| formula | space group | theory | result |
|---|---|---|---|
| PtVGe | P21/m, No. 11 | r²SCAN | electrons per atom (filled shells, V 3d) 4.0; band centre from the Fermi level (filled shells, V 3d) -1.96 eV; electrons per atom (filled shells, Pt 5d) 8.9; band centre from the Fermi level (filled shells, Pt 5d) -4.12 eV; electrons per atom (filled shells, Ge 4s) 1.4; band centre from the Fermi level (filled shells, Ge 4s) -9.64 eV |
| Sr2AgB2O6 | C2/m, No. 12 | r²SCAN | electrons per atom (filled shells, Ag 4d) 9.5; band centre from the valence band top (filled shells, Ag 4d) -3.56 eV; electrons per atom (filled shells, B 2p) 1.0; band centre from the valence band top (filled shells, B 2p) -4.88 eV; electrons per atom (filled shells, O 2p) 5.0; band centre from the valence band top (filled shells, O 2p) -3.27 eV |
| ZnPt3Pd3 | P63/m, No. 176 | r²SCAN | electrons per atom (filled shells, Pd 4d) 9.3; band centre from the Fermi level (filled shells, Pd 4d) -2.70 eV; electrons per atom (filled shells, Pt 5d) 9.0; band centre from the Fermi level (filled shells, Pt 5d) -3.14 eV; electrons per atom (filled shells, Zn 3d) 10; band centre from the Fermi level (filled shells, Zn 3d) -7.01 eV |
| AgSO3F | P21, No. 4 | r²SCAN | electrons per atom (filled shells, F 2p) 5.4; band centre from the valence band top (filled shells, F 2p) -6.20 eV |
| ordered In2.5Ga0.5F4 | I-4, No. 82 | r²SCAN | electrons per atom (filled shells, Ga 4p) 0.6; band centre from the valence band top (filled shells, Ga 4p) -5.76 eV; electrons per atom (filled shells, F 2p) 5.6; band centre from the valence band top (filled shells, F 2p) -4.76 eV |
| Ag4Cu | C2/m, No. 12 | r²SCAN | electrons per atom (filled shells, Cu 3d) 9.8; band centre from the Fermi level (filled shells, Cu 3d) -2.58 eV; electrons per atom (filled shells, Ag 4d) 9.9; band centre from the Fermi level (filled shells, Ag 4d) -4.84 eV |
| Sc12NbC7 | R-3 | r²SCAN | electrons per atom (filled shells, Sc 3d) 1.7; band centre from the Fermi level (filled shells, Sc 3d) -1.76 eV; electrons per atom (filled shells, Nb 4d) 3.8; electrons per atom (filled shells, C 2p) 3.5; band centre from the Fermi level (filled shells, C 2p) -2.39 eV |
| Sc3RuPd2Ge3 | Amm2 | r²SCAN | electrons per atom (filled shells, Sc 3d) 1.8; band centre from the Fermi level (filled shells, Sc 3d) -2.10 eV; electrons per atom (filled shells, Ru 4d) 7.5; band centre from the Fermi level (filled shells, Ru 4d) -2.26 eV; electrons per atom (filled shells, Pd 4d) 9.2; band centre from the Fermi level (filled shells, Pd 4d) -3.65 eV |
| La8GaBi5 | I-4 | r²SCAN+rVV10 | electrons per atom (filled shells, Ga 4p) 2.3; band centre from the Fermi level (filled shells, Ga 4p) -0.96 eV; electrons per atom (filled shells, Bi 6s) 1.6; band centre from the Fermi level (filled shells, Bi 6s) -10.89 eV; electrons per atom (filled shells, Bi 6p) 3.6; band centre from the Fermi level (filled shells, Bi 6p) -2.48 eV |
| ZnPdCaBa | R3m, No. 160 | r²SCAN+rVV10 | electrons per atom (filled shells, Ba 5p) 6.0; band centre from the Fermi level (filled shells, Ba 5p) -14.39 eV; electrons per atom (filled shells, Pd 4d) 9.7; band centre from the Fermi level (filled shells, Pd 4d) -3.17 eV; electrons per atom (filled shells, Zn 3d) 10; band centre from the Fermi level (filled shells, Zn 3d) -7.51 eV |
| Cs2AuBrF8 | Immm | r²SCAN | electrons per atom (filled shells, Cs 5p) 6.0; band centre from the valence band top (filled shells, Cs 5p) -5.47 eV; electrons per atom (filled shells, Au 5d) 8.6; band centre from the valence band top (filled shells, Au 5d) -3.06 eV; electrons per atom (filled shells, Br 4p) 3.3; band centre from the valence band top (filled shells, Br 4p) -3.85 eV |
| rhombic S | - | r²SCAN+rVV10 | electrons per atom (filled shells, S 3p) 4.1; band centre from the valence band top (filled shells, S 3p) -3.44 eV |